{"compound": "gaseous GaCl2(OH)", "system": "name: dichloro(hydroxo)gallium", "method": "ωB97X-D3(BJ)", "shortest central atom–ligand distance d(Ga–Cl) [Å]": 2.106, "longest center-to-ligand Ga–Cl distance [Å]": 2.120, "distance between the gallium and oxygen atoms [Å]": 1.766, "angle subtended at Ga by two Cl atoms [°]": 121, "Cl-Ga-O bond angle (min.) [°]": 119, "max. bond angle Cl-Ga-O [°]": 121}